Compound	Symmetry	Method	Remark	ΔH_mix relative to Ba₂CrNbO₆ (Fm3̄m) and Ba₂CrNbS₆ (Fm3̄m) [meV per atom]
tetragonal Ba₂CrNbS₅O	I4mm	DFT-PBEsol	not the ground state; doubtful: the cell and its end members may not have kept one structure	33.60